strontium oxide (SrO₃) (space group #41) (+4.5% shear strain between [100] and [010]) was studied in r2SCAN meta-GGA (remark: without LO-TO splitting), where its top zone-centre optical mode equals 918 1/cm.

ordered BaZn₀.₇₅Hg₀.₂₅As (space group #1) was studied in MACE-MPA-0 (machine-learned potential), where its G_VRH equals 14.44 GPa, its aggregate Young's modulus Y (VRH) equals 38.07 GPa, its Hill-averaged Poisson ratio equals 0.319, its longitudinal acoustic velocity (polycrystalline average) equals 3.067 km s⁻¹, its polycrystalline transverse sound velocity equals 1.583 km s⁻¹ and its Debye temperature from elastic constants equals 170.0 K.

Within DFT (PBEsol), Ag₂ZnIn intermetallic (space group #69) is found to have an average volume per atom of 17.3 Å³/atom.

Within mBEEF, Ta₂WMo₂ intermetallic (space group #107) is found to have a DOS within ~0.2 eV of EF of 0.500 states/eV per atom.

HgCs₂ClBr₃ (space group #71) was studied in TASK, where its CBM effective mass equals 0.65 m_e.

tantalum niobium hafnium nitride (Ta₂NbHfN₄) (space group #25) was studied in HSE06 hybrid DFT, where its theoretical energy gap equals 0.00 eV.

Within PBEsol on HSE06 bands + SOC, ZrIrSb (space group F-43m) is found to have an electron mobility averaged over all directions at room temperature of 89.71 cm² V⁻¹ s⁻¹, a mean mobility of electrons parallel to the strained plane at room temperature of 89.71 cm² V⁻¹ s⁻¹, an out-of-plane electron mobility at room temperature under in-plane strain of 89.71 cm² V⁻¹ s⁻¹, a μp at room temperature (isotropic average) of 181.7 cm² V⁻¹ s⁻¹, an average μh in the strain plane at room temperature of 181.7 cm² V⁻¹ s⁻¹ and a mobility of holes along the normal to the strained plane at room temperature of 181.7 cm² V⁻¹ s⁻¹.

MnNi₅ intermetallic (space group #10) was studied in r2SCAN meta-GGA, where its unit-cell parameter a equals 3.530 angstrom, its b equals 3.535 angstrom, its cell length c equals 5.561 angstrom, its ρ_calc equals 8.793 g/cm^3, its mean nearest-neighbour distance equals 2.465 angstrom and its average distance between Mn and its 12 nearest neighbours equals 2.506 angstrom.

strontium chromium carbide (SrCr₂C₂) (space group #139) (+0.5% biaxial strain in the (001) plane) was studied in r2SCAN+rVV10, where its net spin moment equals 0.79 Bohr magnetons per atom.

ordered Mg₀.₅Zn₀.₅O (space group #59) (-0.75% biaxial strain in the (100) plane) was studied in PET-OMat-S (machine-learned potential), where its average volume per atom equals 9.8 Å³/atom.

Within HSE06 hybrid DFT, MgB2C2 (space group Pnnm) is found to have a theoretical lowest direct bandgap of 2.624 eV.

Within SOGGA, ordered Cd₀.₂Mg₀.₄Zn₀.₄S₀.₄Te₀.₆ (space group #8) is found to have an average volume per atom of 26.7 Å³/atom.

Within r2SCAN meta-GGA, Au₂SiS₃ (space group #36) is found to have a hole effective mass (harmonic mean over directions) of 0.691 m_e.

Within DFT (PBEsol), InCaGeH (space group #156) is found to have a lowest optical phonon frequency at Γ (imaginary shown as negative) of 123.2 1/cm.

Within HSE06+D3(BJ), tantalum tungsten sulfide (TaWS₄) (space group #187) is found to have an average volume per atom of 17.3 Å³/atom.

Within LDA+U, gold copper oxide (AuCu₃O₂) (space group #3) is found to have an average volume per atom of 13.2 Å³/atom.

Within DFT (PBEsol), ordered Mg₀.₂₅Cd₀.₂₅Zn₀.₅Se (space group #111) is found to have an elastic stiffness coefficient c13 of 48.48 GPa, an elastic stiffness coefficient c33 of 77.24 GPa, an elastic stiffness coefficient c44 of 27.56 GPa, a Hill-averaged Poisson ratio of 0.339, a longitudinal acoustic velocity (polycrystalline average) of 4.127 km s⁻¹ and a polycrystalline transverse sound velocity of 2.035 km s⁻¹.

Within DFT (PBEsol), Zr₂AgAl intermetallic (space group #123) (+0.5% uniaxial strain along [110]) is found to have an average volume per atom of 18.8 Å³/atom.

Within HSE06 hybrid DFT, MgCd2ZnO4 (space group Pm) is found to have a theoretical energy gap of 2.05 eV.

AgNCO (space group Cmcm) was studied in r2SCAN+D3(BJ), where its lowest optical phonon frequency at Γ (imaginary shown as negative) equals 21.73 1/cm.

NbTiGe (space group I4/mmm) was studied in r2SCAN meta-GGA (remark: without LO-TO splitting), where its top zone-centre optical mode equals 381 1/cm.

Within DFT (PBEsol), Al₂NiCu₂Zr₃Mg (space group #38) is found to have a bulk modulus B of 122 GPa.

Within PET-OMAD-S (machine-learned potential), barium strontium gold antimonide (BaSrAuSb) (space group #216) is found to have a G_VRH of 18.75 GPa, an aggregate Young's modulus Y (VRH) of 48.33 GPa, an elastic stiffness coefficient c11 of 75.36 GPa, an elastic stiffness coefficient c12 of 19.49 GPa, an elastic stiffness coefficient c44 of 14.29 GPa and a Hill-averaged Poisson ratio of 0.289.

Within DFT (PBEsol), ordered Ba₀.₅Ca₀.₅ZnSn (space group #164) (remark: doubtful) is found to have a ħω_p,c of 2.482 eV and a (ρλ)_c of 46.23 10⁻¹⁶ Ω m².